compound  space group  system  functional  result
tetragonal MgSc4Cu5  P4/mmm, #123  neutral Sc vacancy (VSc) (site 1 of 2), 40-site supercell  SCAN+rVV10  density of electronic states g(E) within roughly 0.4 eV on either side of the Fermi level 0.642 states/eV per atom
monoclinic FrCdI3  C2/m, #12  -  HSE03  calculated band gap 3.64 eV